Al (Fm-3m), B migration by the interstitial mechanism, path: the lowest for long-range travel | DFT-PBEsol | migration barrier: 0.88 eV
clean W(110), surface W atom (bonded to H and 10 W; level with the adsorbate-free surface's top heavy atom; one of 2 alike) beside reacted HCl (split into Cl (on W) and H (on W)), at a coverage of 0.88/nm² | PBEsol ΔSCF on r2SCAN+rVV10 geometries (remark: its lab check passed, but had no case like this; other products may be lower) | EB(W 4f7/2) (EF = 0, calibrated to one experimental line): 31.19 eV | W 4f7/2 chemical shift referenced to the substrate's own W 4f7/2 line: -0.20 eV